{"formula": "Nb₃TaN₄", "sg": "C2", "case": "shear strain of +2.25% between the [100] and [001] directions", "xc": "PBE", "remark": "doubtful: the k-points may have missed a band edge, or a crossing of bands", "directional harmonic mean hole mass ⟨1/m_h*⟩⁻¹ [m_0]": 0.810}
{"formula": "SnSeTe", "case": "two-dimensional (2D) nanosheet", "xc": "PET-OMAD-S (machine-learned potential)", "average in-plane Young's modulus Y_2D [N/m]": 33.57}
{"formula": "In₄As₃P", "sg": "P-43m", "xc": "PBEsol", "formation energy from the elements [eV atom⁻¹]": -0.2}
{"formula": "W₂TaN₃", "sg": "P-6m2", "xc": "LDA", "volume per atom [Å³/atom]": 10}
{"formula": "InHg", "sg": "R-3m", "case": "-0.75% (0001) biaxial strain", "xc": "PBE", "electronic DOS in a window of about ±0.2 eV centered on the Fermi energy [states/eV per atom]": 0.442, "average v_F [10⁵ m/s]": 12.01, "mean biaxial stress (tension positive) [GPa]": -0.254}
{"formula": "W₃NbSe₈", "sg": "P-6m2", "case": "+3% (0001) biaxial strain", "xc": "GFN1-xTB (tight binding)", "electronic DOS in a window of about ±0.4 eV centered on the Fermi energy [states/eV per atom]": 0.289, "strain energy [meV/atom]": 17.84, "mean biaxial stress (tension positive) [GPa]": 4.873}
{"formula": "AlGaAsP", "sg": "Pmm2", "case": "+2.4% biaxial strain in the (010) plane", "xc": "r²SCAN+rVV10", "volume per atom [Å³/atom]": 22}
{"formula": "NbVO₄", "sg": "Cmmm", "xc": "r²SCAN", "magnetic moment per atom [Bohr magnetons per atom]": 0.3}
{"formula": "FeCuCa₂O₄", "sg": "P4/mmm", "case": "+2.4% (001) biaxial strain", "xc": "PBE+rVV10L", "magnetic moment per atom [Bohr magnetons per atom]": 0.4}
{"formula": "AlGa₂InO₆", "sg": "R3", "case": "-1% uniaxial deformation along [0001]", "xc": "PBE", "cell length a [Å]": 5.129, "unit-cell edge length c [Å]": 13.61, "crystallographic density D_x [g/cc]": 6.061, "average nearest-neighbor distance [Å]": 1.948, "shortest bond length from O to its first coordination sphere [Å]": 1.890, "maximum first-shell O–neighbour separation r_max [Å]": 2.128}
{"formula": "TaFeSi", "sg": "Pnma", "xc": "PBE", "volume per atom [Å³/atom]": 13}
{"formula": "Si₂GeO₆", "sg": "C222", "case": "+2% (010) biaxial strain", "xc": "LDA", "remark": "doubtful", "directional harmonic mean hole mass ⟨1/m_h*⟩⁻¹ [m_0]": 2.864}
{"formula": "TaScLi₂", "sg": "Pmm2", "case": "-0.75% uniaxial deformation along [100]", "xc": "PET-MAD-S 1.6 (machine-learned potential)", "strain energy [meV/atom]": 0.415, "uniaxial stress (tension positive) [GPa]": -0.937}
{"formula": "Hf2Zr3VN6", "sg": "C2", "case": "-1.5% uniaxial strain along [010]", "xc": "MACE-MPA-0 (machine-learned potential)", "strain energy [meV/atom]": 2.490, "uniaxial stress (tension positive) [GPa]": -4.619}
{"formula": "GeC₇", "sg": "P-43m", "case": "-0.5% (001) biaxial strain", "xc": "PBE", "volume per atom [Å³/atom]": 7}
{"formula": "CSi2", "sg": "Imma", "xc": "PET-MAD-S 1.6 (machine-learned potential)", "incompressibility [GPa]": 148}